Computed values

Within HSE06+SOC, p-type transport in Ag₂HgSiTeS₃ in Cm is found to have a S (600 K, doping 1e+18 cm⁻³) of 645 μV K⁻¹, a S (600 K, doping 1e+19 cm⁻³) of 447 μV K⁻¹, a S (600 K, doping 1e+20 cm⁻³) of 254 μV K⁻¹ and a S (600 K, doping 1e+21 cm⁻³) of 89 μV K⁻¹.

Within r²SCAN+SOC, n-type carriers in Ag₃TiF₇ in R3m is found to have a S (600 K, doping 1e+18 cm⁻³) of -540 μV K⁻¹, a S (600 K, doping 1e+19 cm⁻³) of -343 μV K⁻¹, a S (600 K, doping 1e+20 cm⁻³) of -160 μV K⁻¹ and a S (600 K, doping 1e+21 cm⁻³) of -41 μV K⁻¹.

Within r²SCAN+SOC, holes in LiAs in P21/c (remark: The undoped crystal's own electrons and holes change the coefficient by 10 μV/K or more up to 10¹⁹ per cm³ at 900 K, and the second set's often at heavier doping and lower temperature too. Those values hang on the gap, and on giving electrons and holes the same relaxation time. r2SCAN usually makes a gap too narrow. HSE06 gives these bands a gap of 0.98 eV) is found to have a S (600 K, doping 1e+18 cm⁻³) of 580 μV K⁻¹, a S (600 K, doping 1e+19 cm⁻³) of 391 μV K⁻¹, a S (600 K, doping 1e+20 cm⁻³) of 200 μV K⁻¹ and a S (600 K, doping 1e+21 cm⁻³) of 66 μV K⁻¹.

P-type transport in LaYCu₂O₄ in P-3m1 was studied in r²SCAN+SOC, where its S (600 K, doping 1e+18 cm⁻³) equals 870 μV K⁻¹, its S (600 K, doping 1e+19 cm⁻³) equals 671 μV K⁻¹, its S (600 K, doping 1e+20 cm⁻³) equals 473 μV K⁻¹ and its S (600 K, doping 1e+21 cm⁻³) equals 276 μV K⁻¹.

N-type carriers in kesterite copper zinc germanium sulfide was studied in HSE06+SOC, where its S (600 K, doping 1e+18 cm⁻³) equals -464 μV K⁻¹, its S (600 K, doping 1e+19 cm⁻³) equals -281 μV K⁻¹, its S (600 K, doping 1e+20 cm⁻³) equals -152 μV K⁻¹ and its S (600 K, doping 1e+21 cm⁻³) equals -60 μV K⁻¹.

Within HSE06+SOC, holes in ScWN3 in R3c is found to have a S (600 K, doping 1e+18 cm⁻³) of 837 μV K⁻¹, a S (600 K, doping 1e+19 cm⁻³) of 639 μV K⁻¹, a S (600 K, doping 1e+20 cm⁻³) of 441 μV K⁻¹ and a S (600 K, doping 1e+21 cm⁻³) of 244 μV K⁻¹.

P-type transport in Cu₂CdGeTe₃Se in Cm was studied in r²SCAN+SOC (remark: The undoped crystal's own electrons and holes change the coefficient by 10 μV/K or more up to 10¹⁹ per cm³ at 300 K, up to 10²⁰ at 600 K and up to 10²⁰ at 900 K, and the second set's often at heavier doping and lower temperature too. Those values, of which some even have their sign reversed, hang on the gap, and on giving electrons and holes the same relaxation time. r2SCAN usually makes a gap too narrow. HSE06 gives these bands a gap of 0.52 eV), where its S (600 K, doping 1e+18 cm⁻³) equals -37 μV K⁻¹, its S (600 K, doping 1e+19 cm⁻³) equals 36 μV K⁻¹, its S (600 K, doping 1e+20 cm⁻³) equals 161 μV K⁻¹ and its S (600 K, doping 1e+21 cm⁻³) equals 78 μV K⁻¹.

N-type carriers in Li₃(TeO₃)(OH) in P2₁/m was studied in HSE06+SOC, where its S (600 K, doping 1e+18 cm⁻³) equals -737 μV K⁻¹, its S (600 K, doping 1e+19 cm⁻³) equals -538 μV K⁻¹, its S (600 K, doping 1e+20 cm⁻³) equals -341 μV K⁻¹ and its S (600 K, doping 1e+21 cm⁻³) equals -153 μV K⁻¹.